We ran SevenNet-0 (machine-learned potential) on tetragonal In2Ba4O (I4_1/amd, No. 141) (remark: doubtful: it relaxed to a cell whose proportions differ from the given one's by over 8%) and found that its softest optical mode frequency at q = 0 (negative if unstable) is 22.79 1/cm.
We ran PBEsol on a neutral missing P atom in cubic V3P (Pm-3n, No. 223) (32-atom cell) (remark: doubtful: the average over energy may be far from the value at the Fermi level itself, and can even change the other way) and found that its DOS within ~0.4 eV of EF is 1.002 states/eV per atom.